Simulation summary

Calculations on Sr₅CrN₅ (C2/m) with r²SCAN yield an electron mass parallel to the b-axis of 0.62 m_e, an electron mass 6° off the ab-plane normal of 0.90 m_e and an electron effective mass me* at 6° from a of 1.6 m_e. Calculations on C₁₃H₁₂N₄O₇ (P-1) with r2SCAN+rVV10 yield an electron effective mass along a of 3.0 m_e and an electron effective mass at 3° from the normal to the ac plane of 14 m_e. With r2SCAN+U, we obtain for Tl₂CuCo₃F₁₂ (P1) an effective electron mass along a direction 10° from [010] of 40 m_e. With r2SCAN+rVV10, we obtain for potassium tetrabromoindate (KInBr₄) (Pnna) an electron effective mass along a of 0.45 m_e, an electron mass parallel to the b-axis of 0.47 m_e and an effective electron mass in the c direction of 0.48 m_e. Calculations on NaGaTe₂ (I4/mcm) with r2SCAN+rVV10 yield a me* in the ab plane of 0.24 m_e and an effective electron mass in the c direction of 0.21 m_e. With r²SCAN, we obtain for KYbMo₂O₈ (Pbcn) an electron effective mass along a of 7.3 m_e and an effective electron mass in the c direction of 17 m_e. With r2SCAN+rVV10, we obtain for LaYO₂Br₂ (P4mm) a me* in the ab plane of 0.69 m_e and an effective electron mass in the c direction of 5.5 m_e. With r2SCAN+U, we obtain for Fr₂KMnF₆ (I4/mmm) a me* in the ab plane of 4.5 m_e.